DFT results

| crystal | space group | case | functional | result |
|---|---|---|---|---|
| ScU3Co6Ge2 | P3m1 | - | PBEsol | calculated VBM–CBM gap 0.00 eV |
| As2 In5 Sb3 | C2/m | Sb_In^× (site 3 of 3), simulation box of 30 atoms | r²SCAN | mean density of states in a window of roughly ±0.4 eV centred on EF 0.474 states/eV per atom |
| tribarium silicate (Ba3SiO5) | I4/mcm | Sr_Ba (8-fold site), substituted fraction x = 1/12 | r²SCAN | substitution energy -0.17 eV |
| Mo1 Nb1 W2 | Fm-3m | - | WC | mean density of states in a window of roughly ±0.4 eV centred on EF 0.444 states/eV per atom |